Computed values

PBE+D3(BJ) predicts that Ga4Se3S in P3m1 (+2% biaxial strain in the (0001) plane) has a hole mass (harmonic mean over directions) of 0.196 m_e, an energy relative to the unstrained cell of 6.129 meV/atom and a mean in-plane stress, positive in tension of 2.130 GPa.